First-principles data

## Hf3Zr4TiN8 (space group Cm), neutral N vacancy (site 8 of 8), 48-atom cell, from the pure elements
PET-OMAD-S (machine-learned potential) results
formation energy: 3.51 eV

## orthorhombic BaAu (space group Pnma), (100) slab, 16.5 Å film
rMS-RPBEl results
E_vac − E_F: 1.76 eV

## orthorhombic copper zinc silicon selenide (space group Pmn2₁), C-on-Si substitution, 1 in 4
DFT-LDA results
remark: doubtful: it includes the strain energy of another functional's geometry
substitution energy: 3.97 eV

## B2 CoAl (space group Pm-3m)
DFT (PBEsol) results
N(E) within ~0.4 eV of E_F: 0.502 states/eV per atom
G_H: 124.7 GPa
VRH Young's modulus: 308.1 GPa
elastic stiffness c11: 316.2 GPa
elastic stiffness c12: 133.2 GPa
elastic stiffness c44: 153.3 GPa
experimental value: Young's modulus = 300 GPa

## monoclinic PbGe₃O₈ (space group P2)
MACE-MPA-0 (machine-learned potential) results
formation energy: -1.51 eV atom⁻¹

## Zr4CoAg (space group P4/mmm)
EAM (force field) results
lowest optical phonon frequency at Γ (imaginary shown as negative): 77.43 cm⁻¹

## monoclinic Zr₂NiGeSi (space group C2/m)
DFT (PBEsol) results
N(E) within ~0.4 eV of E_F: 0.544 states/eV per atom
G_H: 78.36 GPa
VRH Young's modulus: 202.2 GPa
Poisson's ratio (Hill): 0.290
longitudinal acoustic velocity (polycrystalline average): 6.126 km s⁻¹
polycrystalline transverse sound velocity: 3.329 km s⁻¹

## trigonal RbPtO₆I (space group P312), (112̄0) slab, 10.4 Å film
DFT (PBEsol) results
valence band maximum below the vacuum level: 6.13 eV

## triclinic Sr₂IrBiO₆ (space group P1̄)
HSE06 hybrid DFT results
remark: not the ground state
total magnetic moment per atom: 0.20 μB/atom

## K2Mo3As3 (space group P-6m2)
r2SCAN meta-GGA results
unit cell dimension a: 10.18 Å
c lattice constant: 4.435 Å

## monoclinic InSbTe₂ (space group P2₁/m), atomically thin sheet, 1 layer
BEEF-vdW results
formation energy: -0.11 eV atom⁻¹

## Ca2ScAg3 (space group P4/mmm), In substituting for Ag (14-fold site), 1 in 12
HSE06 hybrid DFT results
substitution energy: -0.30 eV

## orthorhombic Ca₅Au₂Sn (space group Fmmm)
DFT (PBEsol) results
N(E) within ~0.4 eV of E_F: 0.676 states/eV per atom

## orthorhombic Pd₅Cu₂Sb (space group Fmmm), neutral Pd vacancy (site 1 of 3), 32-atom cell, from the pure elements
OFR2 results
remark: doubtful: it includes the strain energy of another functional's geometry
formation energy: 0.87 eV

## VFe2Ga (space group Fm-3m), Ge substituting for Ga, 1 in 8
HSE06 hybrid DFT results
calculated largest E_g near the Fermi energy: 0.986 eV
calculated occupied-unoccupied gap: 0.000 eV

## trigonal Mg₂Zn₂S₃Te (space group P3m1), neutral F interstitial, 32-atom cell
r2SCAN meta-GGA results
maximum atomic displacement in the host lattice: 0.379 Å

## hexagonal YbZnSn (space group P6₃mc), (112̄0) slab, 9.2 Å film
PET-OMat-S (machine-learned potential) results
surface energy σ: 0.73 J m⁻²

## orthorhombic CuInCrS₄ (space group Imma), Ag-on-Cu substitution, 1 in 4
HSE06 hybrid DFT results
substitution energy: 0.49 eV

## monoclinic Sr₃Pd₂Ge₄ (space group C2/m)
DFT (PBEsol) results
formation energy: -0.71 eV atom⁻¹

## tetragonal MgHgZn₂S₄ (space group I4̄2m), In-on-Hg substitution, 1 in 4
r2SCAN meta-GGA results
unit cell dimension a: 5.566 Å
c lattice constant: 11.38 Å
⟨d_NN⟩ (dopant site, 4-fold coordination): 2.614 Å
relative change in volume per atom: 1.150 %

## trigonal Mg₈TaNb₃O₁₈ (space group P3)
MACE-MPA-0 (machine-learned potential) results
volume: 11.3 Å3/atom

## monoclinic Bi₂InO₄F (space group C2/m), (010) slab, 5.1 Å film
HSE06 hybrid DFT results
calculated bandgap energy: 2.31 eV

## Rh6B2Sn3Bi2 (space group P-62m), Fe substituting for Rh, 1 in 12
DFT (PBEsol) results
substitution energy: 0.97 eV

## monoclinic Ga₇As₅Sb₂ (space group Cm), S-on-Sb substitution (site 1 of 2), 1 in 6
DFT-LDA results
remark: doubtful: it includes the strain energy of another functional's geometry
substitution energy: -0.68 eV